## amorphous 5:1:6 indium-gallium-zinc oxide, Zn atom (neighbours O at 1.95, 2.07 and 2.17 Å; H at 1.65 Å; nearest metal Zn at 2.80 Å; 1.65 Å from the defect) at an O vacancy with one H 2.7 Å away (charge 0; as H on metal; the missing O was bonded to 1 In and 3 Zn; the metals nearest to the vacant site are Zn at 1.9 Å, Zn at 2.0 Å, In at 2.2 Å, Zn at 2.2 Å and Zn at 3.1 Å)
DFT-r2SCAN results
remark: a learned potential made the glass; it may ionize in a larger cell; this form is never the stable one in HSE06
net s spin on the atom (in its PAW sphere): 0.023 electrons
net p spin on the atom (in its PAW sphere): 0.034 electrons
net d spin on the atom (in its PAW sphere): 0.006 electrons

## (100)-oriented Si0.5Ge0.5 with a bare surface (tilted dimers, p(2×2) superstructure), C atom (bonded to 2 H, C and S) of intact adsorbed EtSH, coverage 0.82 per nm²
PBEsol ΔSCF on r2SCAN+rVV10 geometries results
remark: not checked against measurements; one random arrangement of the alloy; less sure, as electrons probably drifted into a level that the hole pulls down
core-level C 1s binding-energy shift (relative to C bonded to 2 H, C and S in gaseous EtSH): -1.04 eV

## H-decorated O vacancy near the interface of amorphous HfO2 on amorphous In3GaZn2O8, 0.1 Å into the amorphous HfO2 from interface 1
DFT-HSE06 results
remark: one site in one model; the defect moves or rebonds away from this site; a lower structure may be missing; the passivant doesn't stay bonded at the defect; includes a wider rearrangement of the stack; not checked against measurements
binding energy (positive if bound) relative to a free H atom (charge +2 before and after): 1.80 eV
binding energy (positive if bound) relative to a free H atom (Fermi level at the CBM of amorphous In3GaZn2O8): 2.92 eV

## SiN(CH3)2 adsorbed on Ru/Si-terminated CsCl-type RuSi(110) precovered with 14.4 Si per nm², 0.97 nm² cell
r2SCAN+rVV10//rev-vdW-DF2 results
remark: the same calculation in rev-vdW-DF2 missed its lab check on clean surfaces; the surface itself rearranges
formation energy (against CH4(g), NH3(g), SiH4(g) and H2(g)): 1.36 eV
change in adsorption energy from the clean surface (positive if weaker): 0.82 eV